{"compound": "GeBiSbSe4", "space_group": "Cm", "method": "rev-vdW-DF2", "relative energy vs. the Pm ordering with 67% heteroatomic pairs [meV/atom]": 1.764}
{"compound": "Ga2InNAsP", "space_group": "Cm, No. 8", "method": "TPSSh", "remark": "doubtful: it includes the strain energy of another functional's geometry", "relative energy vs. the Pm ordering with 67% heteroatomic pairs [meV/atom]": 3.888}
{"compound": "Ag8Al3Ga3", "space_group": "Pm", "system": "Pm order with 42% unlike pairs", "method": "HSE12s", "remark": "doubtful: it includes the strain energy of another functional's geometry", "relative energy vs. the Pm ordering with 67% heteroatomic pairs [meV/atom]": -3.275}